Q: What does PET-OMat-S+D3(BJ) (machine-learned potential) give for the bismuth indium selenide BiInSe₃ in #11?
A: The VRH shear modulus G is 17.78 GPa, the VRH-averaged elastic modulus E is 45.66 GPa and the νH is 0.284.

Task: estimate the DFT (LDA) result for the (100) facet of indium gallium aluminum antimonide In₂GaAl₂Sb₅ in #44 (4.5 Å thick layer).
Answer: theoretical lowest direct band-gap energy E_dir 1.259 eV